First-principles data

Formula; Symmetry; Method; Result
NbVNi₁₄; P4/mmm; r²SCAN; "Drude plasma frequency 2.64 eV; root mean square (RMS) electron velocity on the Fermi surface 1.89 ×10⁵ m/s; bulk resistivity × electron mean free path 17.7 ×10⁻¹⁶ Ω m²; smallest intraband plasma frequency 2.06 eV; max. plasma freq. 2.89 eV; ρ0λ along the best axis 15.5 ×10⁻¹⁶ Ω m²"
PdRh₅Te₈; F4̄3m; r²SCAN; "Drude plasma frequency 2.29 eV; root mean square (RMS) electron velocity on the Fermi surface 2.86 ×10⁵ m/s; bulk resistivity × electron mean free path 31.4 ×10⁻¹⁶ Ω m²"
CoNi₂ZnN; P4/mmm; r²SCAN; "Drude plasma frequency 3.13 eV; root mean square (RMS) electron velocity on the Fermi surface 3.33 ×10⁵ m/s; bulk resistivity × electron mean free path 18.5 ×10⁻¹⁶ Ω m²; smallest intraband plasma frequency 2.98 eV; max. plasma freq. 3.40 eV; ρ0λ along the best axis 13.8 ×10⁻¹⁶ Ω m²"
Zr₆AgIn₅; Cmmm; r²SCAN; "Drude plasma frequency 3.90 eV; root mean square (RMS) electron velocity on the Fermi surface 4.21 ×10⁵ m/s; bulk resistivity × electron mean free path 14.6 ×10⁻¹⁶ Ω m²; smallest intraband plasma frequency 2.59 eV; max. plasma freq. 4.54 eV; ρ0λ along the best axis 11.1 ×10⁻¹⁶ Ω m²"
Ti₄VCo₃; Pmmm; r²SCAN; "Drude plasma frequency 3.34 eV; root mean square (RMS) electron velocity on the Fermi surface 2.97 ×10⁵ m/s; bulk resistivity × electron mean free path 14.7 ×10⁻¹⁶ Ω m²; smallest intraband plasma frequency 2.97 eV; max. plasma freq. 3.51 eV; ρ0λ along the best axis 13.0 ×10⁻¹⁶ Ω m²"
La₂InSn₂; P4/mbm; r²SCAN; "Drude plasma frequency 3.01 eV; root mean square (RMS) electron velocity on the Fermi surface 4.39 ×10⁵ m/s; bulk resistivity × electron mean free path 24.7 ×10⁻¹⁶ Ω m²; smallest intraband plasma frequency 2.75 eV; max. plasma freq. 3.46 eV; ρ0λ along the best axis 18.2 ×10⁻¹⁶ Ω m²"
Pu3PtIn3Ge2; P-62m; r²SCAN; "Drude plasma frequency 1.39 eV; root mean square (RMS) electron velocity on the Fermi surface 1.39 ×10⁵ m/s; bulk resistivity × electron mean free path 49.7 ×10⁻¹⁶ Ω m²; smallest intraband plasma frequency 0.95 eV; max. plasma freq. 1.57 eV; ρ0λ along the best axis 40.4 ×10⁻¹⁶ Ω m²"
CaLaAuSn; F-43m; r²SCAN; "Drude plasma frequency 1.23 eV; root mean square (RMS) electron velocity on the Fermi surface 3.50 ×10⁵ m/s; bulk resistivity × electron mean free path 123 ×10⁻¹⁶ Ω m²"
Fe₃Ni₃Pd₂; Pmmm; r²SCAN; "Drude plasma frequency 6.04 eV; root mean square (RMS) electron velocity on the Fermi surface 5.61 ×10⁵ m/s; bulk resistivity × electron mean free path 10.3 ×10⁻¹⁶ Ω m²; smallest intraband plasma frequency 5.93 eV; max. plasma freq. 6.20 eV; ρ0λ along the best axis 8.83 ×10⁻¹⁶ Ω m²"
PtAu; R-3m; r²SCAN; "Drude plasma frequency 6.31 eV; root mean square (RMS) electron velocity on the Fermi surface 5.53 ×10⁵ m/s; bulk resistivity × electron mean free path 7.81 ×10⁻¹⁶ Ω m²; smallest intraband plasma frequency 5.38 eV; max. plasma freq. 6.72 eV; ρ0λ along the best axis 6.64 ×10⁻¹⁶ Ω m²"
Ta₂VPt; Ama2; r²SCAN; "Drude plasma frequency 2.53 eV; root mean square (RMS) electron velocity on the Fermi surface 2.14 ×10⁵ m/s; bulk resistivity × electron mean free path 19.2 ×10⁻¹⁶ Ω m²; smallest intraband plasma frequency 2.21 eV; max. plasma freq. 2.71 eV; ρ0λ along the best axis 17.5 ×10⁻¹⁶ Ω m²"
La5In3; I4/mcm; r²SCAN; "Drude plasma frequency 1.95 eV; root mean square (RMS) electron velocity on the Fermi surface 2.46 ×10⁵ m/s; bulk resistivity × electron mean free path 36.1 ×10⁻¹⁶ Ω m²; smallest intraband plasma frequency 1.49 eV; max. plasma freq. 2.64 eV; ρ0λ along the best axis 22.9 ×10⁻¹⁶ Ω m²"
NbV2Ru3; P4/mmm; r²SCAN; "Drude plasma frequency 4.33 eV; root mean square (RMS) electron velocity on the Fermi surface 3.82 ×10⁵ m/s; bulk resistivity × electron mean free path 12.0 ×10⁻¹⁶ Ω m²; smallest intraband plasma frequency 2.27 eV; max. plasma freq. 5.06 eV; ρ0λ along the best axis 8.97 ×10⁻¹⁶ Ω m²"
PtCu₄Ag; P1̄; r²SCAN; "Drude plasma frequency 6.15 eV; root mean square (RMS) electron velocity on the Fermi surface 7.42 ×10⁵ m/s; bulk resistivity × electron mean free path 10.1 ×10⁻¹⁶ Ω m²; smallest intraband plasma frequency 5.87 eV; max. plasma freq. 6.39 eV; ρ0λ along the best axis 9.37 ×10⁻¹⁶ Ω m²"
Ni3Pd3Pt; R-3; r²SCAN; "Drude plasma frequency 4.38 eV; root mean square (RMS) electron velocity on the Fermi surface 3.18 ×10⁵ m/s; bulk resistivity × electron mean free path 11.6 ×10⁻¹⁶ Ω m²; smallest intraband plasma frequency 4.22 eV; max. plasma freq. 4.70 eV; ρ0λ along the best axis 10.4 ×10⁻¹⁶ Ω m²"
La₂NiCu₅; Cmcm; r²SCAN; "Drude plasma frequency 3.36 eV; root mean square (RMS) electron velocity on the Fermi surface 3.90 ×10⁵ m/s; bulk resistivity × electron mean free path 17.9 ×10⁻¹⁶ Ω m²; smallest intraband plasma frequency 2.18 eV; max. plasma freq. 3.83 eV; ρ0λ along the best axis 13.7 ×10⁻¹⁶ Ω m²"
CaZn₈; I4/mmm; r²SCAN; "Drude plasma frequency 6.53 eV; root mean square (RMS) electron velocity on the Fermi surface 9.98 ×10⁵ m/s; bulk resistivity × electron mean free path 12.2 ×10⁻¹⁶ Ω m²; smallest intraband plasma frequency 5.96 eV; max. plasma freq. 7.54 eV; ρ0λ along the best axis 9.89 ×10⁻¹⁶ Ω m²"
Sc6Mg2CO; Fm-3m; r²SCAN; "Drude plasma frequency 1.22 eV; root mean square (RMS) electron velocity on the Fermi surface 1.13 ×10⁵ m/s; bulk resistivity × electron mean free path 45.2 ×10⁻¹⁶ Ω m²"
Ca₂Cu₃InGa₄; P4̄m2; r²SCAN; "Drude plasma frequency 5.87 eV; root mean square (RMS) electron velocity on the Fermi surface 8.09 ×10⁵ m/s; bulk resistivity × electron mean free path 11.8 ×10⁻¹⁶ Ω m²; smallest intraband plasma frequency 5.10 eV; max. plasma freq. 6.22 eV; ρ0λ along the best axis 10.2 ×10⁻¹⁶ Ω m²"
Mg₂InGa; P4/mmm; r²SCAN; "Drude plasma frequency 9.27 eV; root mean square (RMS) electron velocity on the Fermi surface 14.3 ×10⁵ m/s; bulk resistivity × electron mean free path 8.49 ×10⁻¹⁶ Ω m²; smallest intraband plasma frequency 8.81 eV; max. plasma freq. 9.48 eV; ρ0λ along the best axis 8.28 ×10⁻¹⁶ Ω m²"
La3Mg4Ge4; Immm; r²SCAN; "Drude plasma frequency 2.48 eV; root mean square (RMS) electron velocity on the Fermi surface 4.52 ×10⁵ m/s; bulk resistivity × electron mean free path 40.0 ×10⁻¹⁶ Ω m²; smallest intraband plasma frequency 1.32 eV; max. plasma freq. 2.92 eV; ρ0λ along the best axis 28.9 ×10⁻¹⁶ Ω m²"
LaMn₂Al₂C; P4/mmm; r²SCAN; "Drude plasma frequency 2.67 eV; root mean square (RMS) electron velocity on the Fermi surface 3.39 ×10⁵ m/s; bulk resistivity × electron mean free path 26.4 ×10⁻¹⁶ Ω m²; smallest intraband plasma frequency 2.37 eV; max. plasma freq. 2.80 eV; ρ0λ along the best axis 25.3 ×10⁻¹⁶ Ω m²"
TiFeRhGe; F4̄3m; r²SCAN; "Drude plasma frequency 2.78 eV; root mean square (RMS) electron velocity on the Fermi surface 3.67 ×10⁵ m/s; bulk resistivity × electron mean free path 23.8 ×10⁻¹⁶ Ω m²"
Mg₂CrTi₃S₈; R3̄m; r²SCAN; "Drude plasma frequency 1.36 eV; root mean square (RMS) electron velocity on the Fermi surface 1.68 ×10⁵ m/s; bulk resistivity × electron mean free path 49.3 ×10⁻¹⁶ Ω m²; smallest intraband plasma frequency 1.13 eV; max. plasma freq. 1.47 eV; ρ0λ along the best axis 45.9 ×10⁻¹⁶ Ω m²"